r2SCAN+rVV10 on rev-vdW-DF2 geometries run on adsorbate-free α-Al2O3(0001), ordered monolayer of the thiol C11H24OS (R-SH → RS* + H*, R = 11-hydroxyundecyl, H* on a surface anion) (remark: this kind of calculation missed its lab check) finished: packing density with the lowest energy per molecule (out of 2.56, 3.41 and 5.11) = 3.41 molecules/nm²
BEEF-vdW on rev-vdW-DF2 geometries run on α-cristobalite SiO2(101) surface with 4.9 single silanol groups per nm², ordered monolayer of the silanetriol C12H12O3Si (O-H* + R-Si(OH)3 → O-Si(OH)2R* + H2O, R = biphenyl-4-yl) (remark: this kind of calculation missed its lab check; the silanes aren't cross-linked; at one density or more, includes a rearrangement of the surface) finished: packing density with the lowest energy per molecule (out of 2.45 and 4.9) = 2.45 molecules/nm²
optB88-vdW on rev-vdW-DF2 geometries run on bare TiN(100), ordered monolayer of the thiol C11H24S (R-SH → RS* + ½ H2, R = undecyl) (remark: this kind of calculation missed its lab check) finished: packing density with the lowest energy per molecule (out of 3.2, 3.74 and 4.48) = 4.48 molecules/nm²
r2SCAN+rVV10 on rev-vdW-DF2 geometries run on bare Ru(0001) substrate, ordered monolayer of the amine C12H27N (R-NH2 → RNH2*, R = dodecyl) (remark: this kind of calculation missed its lab check) finished: packing density with the lowest energy per molecule (out of 3.97, 4.54 and 5.29) = 3.97 molecules/nm²
rev-vdW-DF2 run on HfO2(-111) (monoclinic, clean surface), ordered monolayer of the sulfonic acid C6H6O3S (R-SO3H → RSO3* + H*, R = phenyl, H* on a surface anion) (remark: this kind of calculation missed its lab check) finished: packing density with the lowest energy per molecule (out of 2.29 and 4.58) = 2.29 molecules/nm²
BEEF-vdW on rev-vdW-DF2 geometries run on bare Cu(111) substrate, ordered monolayer of the phosphonic acid C4H11O3P (R-PO(OH)2 → RPO3* + H2, R = butyl) (remark: this kind of calculation missed its lab check; at one density or more, includes a rearrangement of the surface; at one density or more, without spin, though the layer may be magnetic) finished: packing density with the lowest energy per molecule (out of 3.64, 4.55 and 5.21) = 4.55 molecules/nm²
r2SCAN+rVV10 on rev-vdW-DF2 geometries run on H-capped Si(111) (every first-layer Si bearing a single H), ordered monolayer of the alkene C20H40 (Si-H* + R-CH=CH2 → Si-CH2CH2R*, R = octadecyl) (remark: this kind of calculation missed its lab check) finished: packing density with the lowest energy per molecule (out of 3.13, 3.91 and 5.21) = 3.91 molecules/nm²
rev-vdW-DF2 run on bare Cu2O(111), ordered monolayer of the phosphonic acid C11H25O4P (R-PO(OH)2 → RPO3H* + H*, R = 11-hydroxyundecyl, H* on a surface anion) (remark: this kind of calculation missed its lab check; a non-stoichiometric surface may be more stable; at one density or more, not every molecule is bonded to the surface; at one density or more, protons moved, so the layer isn't quite the equation's product; at one density or more, includes a rearrangement of the surface) finished: packing density with the lowest energy per molecule (out of 3.23 and 4.84) = 3.23 molecules/nm²